First-principles data

## free-standing (100) slab of antipolar orthorhombic (Pbca) ZrO$_2$ with 6 cation layers, indexed in a 10.1 × 5.3 × 5.1 Å basis, double-sided HCl adsorption, 2 per side per 27 Å² cell
r2SCAN+rVV10 results
remark: not checked against measurements
surface stress along the 5.08 Å cell edge (tensile positive): -1.65 N/m
in-plane surface stress normal to the 5.08 Å lattice vector (positive = tensile): -2.30 N/m
unsigned shear surface stress along the cell's 5.08 Å side: 0.01 N/m